Computed values

Compound  Space group  Theory  Result
Mg₂O₈OsPu  Cmmm  DFT (r2SCAN)  valence-band separation Ev1 − Ev2 within the VBM spin channel 0.34 eV
Ba4SiBr4  C2/m  hybrid DFT (HSE06)  calculated band gap Eg 1.0 eV
K2SrBe2F8  R-3m  DFT (r2SCAN)  electron mass m* in the basal (ab) plane 0.53 m₀; electron effective mass along c 0.68 m₀
GaInMgSn  F-43m  DFT (r2SCAN)  absorption cross section per unit volume of a small sphere in water from 400 to 700 nm 3.3 μm²/μm³; absorption cross section per unit volume of a small sphere in water from 700 to 1350 nm 0.79 μm²/μm³